Calculated properties

formula, space group, case, functional, remark, result, observed
Ga₂O₃ in the amorphous phase, -, "Ga atom (bonded to 5 O; 2.77 Å from the defect) at an O vacancy (charge +2; the missing O was bonded to 3 Ga; nearest metals Ga at 1.8 Å, Ga at 2.1 Å, Ga at 2.4 Å, Ga at 2.8 Å and Ga at 3.3 Å)", LAK on r²SCAN geometries, such values missed their lab check; a learned potential made the glass; the structure isn't a minimum in HSE06; includes a lasting rearrangement of the glass, ⁷¹Ga quadrupole coupling C_Q (eQV_zz/h) 18.8 MHz, -
V_S near the a-SiO₂/1L-MoS₂ interface, -, "in monolayer MoS₂, 1.5 Å from interface 1, coordinated by 3 Mo", HISS, one site in one model; a nearby site is lower; a lower state of another sort isn't counted; includes a wider rearrangement of the stack; not converged with the cell's size; a broken-symmetry spin state; the same calculation in HSE06 missed its lab check, effective correlation energy U_eff at charge state -1 0.91 eV, -
amorphous Ga-Zn-O with Ga:Zn = 5:1, -, "Ga atom (bonded to 4 O; 2.50 Å from the defect) at interstitial H (charge -1; as a hydroxyl; nearest metals Ga at 2.5 Å, Ga at 2.5 Å, Ga at 2.5 Å, Zn at 2.6 Å and Ga at 3.2 Å)", LAK on r²SCAN geometries, such values missed their lab check; a learned potential made the glass; metals trap two of the electrons, ⁷¹Ga quadrupole coupling C_Q (eQV_zz/h) -23.4 MHz, -
entrance-channel complex of the protolysis HfCl₄(g) + (CH₃)₂NNH₂(g) → Hf(CH₃N(CH₃)NH)Cl₃(g) + HCl(g), -, singlet spin state, ωB97X-D3(BJ), -, "entropy minus the summed entropies of the isolated reactants, all at 1 bar and 298 K -175.0 J/(mol K); Hirshfeld group charge Q of the atoms originating from the first reactant -0.40 e", -
alpha-Al2O3, R-3c, "Mg on Al's site next to Zn on Al's site, in its lowest form at each charge", DD-r²SCAN, its two charges lie on unlike sites or axes; not checked against measurements, (+/0) level relative to the valence band maximum 1.35 eV; ∂(ε(+1/0) − E_VBM)/∂P -9 meV/GPa; ∂(E_CBM − ε(+1/0))/∂P 60 meV/GPa, -
"HCOOH(ads) → COOH(ads) + H(ads) on Ru(101̄5) with 1.2 nm⁻² of preadsorbed 2,3-dimethylbutadiene", -, "1.69 nm² cell, dmbd: 2,3-dimethylbutadiene", r²SCAN+rVV10//rev-vdW-DF2, the same calculation in rev-vdW-DF2 missed its lab check on clean surfaces' barriers, activation barrier for the back reaction starting from separately adsorbed products 1.22 eV, -
gaseous Bi(OMe), -, name: methoxobismuth, binary-encounter-Bethe (BEB) theory on G0W0 levels//ωB97X-D3(BJ), not checked against measurements, electron-impact TICS at 50 eV 9.81 Å²; electron-impact TICS at 70 eV 10.0 Å²; electron-impact TICS at 100 eV 9.50 Å²; electron-impact TICS at 200 eV 7.31 Å²; electron-impact TICS at 500 eV 4.20 Å²; electron-impact TICS at 1000 eV 2.53 Å², -
hexagonal NbSi₂, #180, -, PBEsol on rescaled r²SCAN geometries, -, formation enthalpy -0.66 eV per atom, formation enthalpy = -32.1 kcal/mol (298 K)